Calculated properties

An O atom (neighbours Ga at 1.83 Å (which has 4 O), In at 2.12 Å (5 O), In at 2.15 Å (5 O); 4.0 Å from the defect) at an O vacancy holding one H (charge +1; as H on metal; the missing O was bonded to 3 In; nearest metals In at 2.0 Å, In at 2.1 Å, In at 2.3 Å, Zn at 3.1 Å and In at 3.1 Å) in InGaZnO4 in the amorphous phase was studied in LAK on r2SCAN geometries (remark: such values missed their lab check; a learned potential made the glass), where its ¹⁷O QCC (C_Q) equals 4.99 MHz and its asymmetry parameter η of the electric field gradient tensor equals 0.61.